{"formula": "ordered PbS0.2Se0.4Te0.4", "sg": "Immm", "xc": "r²SCAN+SOC", "remark": "doubtful: it includes the strain energy of another functional's geometry", "formation energy [eV/atom]": -0.48}
{"formula": "CuV4Te8", "sg": "F-43m", "xc": "PET-OMat-S (machine-learned potential)", "formation energy [eV/atom]": -0.32}
{"formula": "Zn2CuAl2Te6", "sg": "P1", "xc": "DFT-r2SCAN", "formation energy [eV/atom]": -0.44}
{"formula": "ordered TaNiGe0.5Si0.5", "sg": "Pmc21", "xc": "DFT-HSE06", "remark": "doubtful: it includes the strain energy of another functional's geometry", "formation energy [eV/atom]": -0.63}
{"formula": "γ-Ta2Ba4O9", "sg": "P63/m", "xc": "r²SCAN+D3(BJ)", "formation energy [eV/atom]": -3.26}
{"formula": "VCo2Si3", "sg": "R3m", "xc": "DFT-r2SCAN", "formation energy [eV/atom]": -0.43}
{"formula": "RhPt2Zn4", "sg": "I4/mmm", "xc": "DFT-HSE06", "remark": "doubtful: it relaxed to a cell whose proportions differ from the given one's by over 8%", "formation energy [eV/atom]": -0.60}
{"formula": "Na2SnI2Cl2", "sg": "Cmmm", "xc": "DFT (LDA)", "formation energy [eV/atom]": -1.41}
{"formula": "Mn3Fe6Co2Ni4", "sg": "P-1", "xc": "DFT-PBEsol", "remark": "doubtful", "formation energy [eV/atom]": 0.01}
{"formula": "RuUB4", "sg": "Cmmm", "xc": "BEEF-vdW", "remark": "doubtful: it includes the strain energy of another functional's geometry", "formation energy [eV/atom]": -0.56}
{"formula": "ordered MoS0.5Te1.5", "sg": "Pm", "xc": "r²SCAN+rVV10", "formation energy [eV/atom]": -0.46}
{"formula": "ordered PtSe0.25S0.75", "sg": "Pm-3m", "xc": "DFT-PBEsol", "remark": "doubtful", "formation energy [eV/atom]": -0.03}
{"formula": "ordered GeSe0.5Te0.5", "sg": "Pmc21", "case": "ultrathin sheet, 1 layer thick", "xc": "DFT (LDA)", "remark": "doubtful: it includes the strain energy of another functional's geometry", "formation energy [eV/atom]": 0.01}
{"formula": "Ir5TiSc4", "sg": "P4/mmm", "xc": "DFT-PBEsol", "formation energy [eV/atom]": -0.96}
{"formula": "ordered In0.5Ga0.25Al0.25Te", "sg": "I-42m", "xc": "N12", "remark": "doubtful: it includes the strain energy of another functional's geometry", "formation energy [eV/atom]": -0.27}
{"formula": "ordered Si0.25Ge0.75SSe", "sg": "P1", "xc": "DFT (LDA)", "remark": "doubtful: it includes the strain energy of another functional's geometry", "formation energy [eV/atom]": -0.32}
{"formula": "scandium vanadate (ScVO4)", "sg": "P2/c", "xc": "r²SCAN+rVV10", "formation energy [eV/atom]": -3.15}
{"formula": "MgZr6Sn", "sg": "P-6m2", "xc": "AM05", "remark": "doubtful: it includes the strain energy of another functional's geometry", "formation energy [eV/atom]": -0.20}
{"formula": "ordered Mg0.25Zn0.75MoO4", "sg": "C2", "xc": "DFT-HSE06", "formation energy [eV/atom]": -1.96}
{"formula": "PdAg8", "sg": "I4/mmm", "xc": "DFT-HSE06", "remark": "doubtful: it includes the strain energy of another functional's geometry", "formation energy [eV/atom]": -0.05}
{"formula": "Zr5Mo", "sg": "P4/mmm", "xc": "MACE-MPA-0 (machine-learned potential)", "formation energy [eV/atom]": 0.04}
{"formula": "Ca3Pd2Sn3", "sg": "C2/m", "xc": "AM05", "remark": "doubtful: it includes the strain energy of another functional's geometry", "formation energy [eV/atom]": -0.72}
{"formula": "SnAl2LaSi", "sg": "Cmcm", "xc": "mBEEF", "formation energy [eV/atom]": -0.29}
{"formula": "MoW4Ta3", "sg": "P4/mmm", "xc": "r²SCAN+SOC", "remark": "doubtful: it includes the strain energy of another functional's geometry", "formation energy [eV/atom]": -0.10}
{"formula": "IrNb4Ti4", "sg": "I4/mmm", "xc": "DFT (LDA)", "remark": "doubtful: it includes the strain energy of another functional's geometry", "formation energy [eV/atom]": -0.22}
{"formula": "Cu8AuNi2", "sg": "C2/m", "xc": "DFT-r2SCAN", "formation energy [eV/atom]": 0.02}
{"formula": "Al3Cu2Ru", "sg": "P4/mmm", "xc": "BEEF-vdW", "remark": "doubtful: it includes the strain energy of another functional's geometry", "formation energy [eV/atom]": -0.41}
{"formula": "LuHCl", "sg": "R-3m", "case": "ultrathin sheet, 1 layer thick", "xc": "rVV10", "formation energy [eV/atom]": -1.42}
{"formula": "Mg2Cd2PdPtCu6", "sg": "R3m", "xc": "vdW-DF2", "remark": "doubtful: it includes the strain energy of another functional's geometry", "formation energy [eV/atom]": -0.19}
{"formula": "BiSb2GaTe6", "sg": "Cm", "case": "sheet, 1 layer", "xc": "PET-MAD-S 1.6 (machine-learned potential)", "remark": "doubtful: it includes the strain energy of another functional's geometry", "formation energy [eV/atom]": -0.18}
{"formula": "In3GaAlAsSb4", "sg": "Pm", "xc": "DFT (LDA)", "remark": "doubtful: it includes the strain energy of another functional's geometry", "formation energy [eV/atom]": -0.10}
{"formula": "Pd2Co5Fe7", "sg": "P4/mmm", "xc": "DFT-PBEsol", "formation energy [eV/atom]": -0.01}